hydroxylated (-111) surface of monoclinic HfO<sub>2</sub> with 2.3 terminal and 2.3 bridging OH groups per nm², O atom (in Cl3MoO; bonded to Mo) of the adsorbed product of the step O-H* + MoOCl4 → O-MoOCl3* + HCl, adsorbed at a surface density of 0.76 × 10¹⁴ per cm² | HSE06 ΔSCF on r²SCAN+rVV10 geometries (remark: its lab check passed, but had no case like this; the product may have lower forms; less sure, as electrons probably drifted into a level that the hole pulls down) | O 1s BE (vs. E<sub>vac</sub> of the adsorbate-free surface, one-point calibration to experiment): 536.24 eV | O 1s BE shift from the substrate signal: 1.04 eV
OH-terminated α-cristobalite SiO<sub>2</sub>(101) bearing 4.9 single Si–OH groups per square nanometer, surface O atom (bonded to 2 Si; 1.3 Å below the surface's top heavy atom; one of 4 alike) | PBEsol ΔSCF on r²SCAN+rVV10 geometries (remark: its lab check passed, but had no case like this) | O 1s core-electron binding energy (CEBE) relative to vacuum after calibration to a single measured line: 538.13 eV | O 1s BE shift from the substrate signal: 0.19 eV
fluorinated monoclinic ZrO2(-111), with 18.0 F per nm² | HSE06 ΔSCF on r²SCAN+rVV10 geometries (remark: its lab check passed, but had no case like this; the surface is metastable, as it has a lower form) | BE(O 1s) relative to E<sub>vac</sub> for interior atoms ~5 Å beneath the surface (single-line experimental calibration): 537.64 eV
fluorinated (0001) surface of α-Al<sub>2</sub>O<sub>3</sub> with a bridging F density of 15.3 nm⁻², surface O atom (bonded to 4 Al; 2.1 Å below the surface's top heavy atom; one of 21 alike) | HSE06 ΔSCF on r²SCAN+rVV10 geometries (remark: its lab check passed, but had no case like this) | O 1s core-electron binding energy (CEBE) relative to vacuum after calibration to a single measured line: 538.25 eV
bare amorphous InGaZnO4, O atom (in OH; bonded to H, and to Ga and In of the surface) of reacted H2O (split into OH (on Ga and In) and H (on O)), coverage 0.86 per nm² | PBEsol ΔSCF on r²SCAN+rVV10 geometries (remark: its lab check passed, but had no case like this; one small patch, and a learned potential made the glass; other products may be lower) | O 1s BE (vs. E<sub>vac</sub> of the adsorbate-free surface, one-point calibration to experiment): 538.33 eV | O 1s BE shift from the substrate signal: 2.24 eV
bare Si(100), with buckled dimers (p(2×2)), O atom (bonded to C; 4.3 Å above the adsorbate-free surface's top heavy atom; one of 3 alike) of intact adsorbed W(CO)6, coverage 0.85 per nm² | PBEsol ΔSCF on r²SCAN+rVV10 geometries (remark: its lab check passed, but had no case like this; at best metastable, as a reacted form is lower; less sure, as electrons probably drifted into a level that the hole pulls down) | O 1s BE (vs. E<sub>vac</sub> of the adsorbate-free surface, one-point calibration to experiment): 538.47 eV
amorphous HfO<sub>2</sub> film between (0001)-oriented ruthenium electrodes, O atom (bonded to 3 Hf at 2.15 to 2.20 Å and 1 Ru at 2.17 Å; 2.2 Å into the amorphous HfO2 from the electrode's outer plane) in a stack | PBEsol ΔSCF on r²SCAN geometries (remark: atoms' shifts narrowly missed their lab check; one small model of the interface; the stack has a lower, rebuilt form; the oxide's binding energies are probably too high) | O 1s binding energy relative to the Fermi level, calibrated to one measured line: 530.49 eV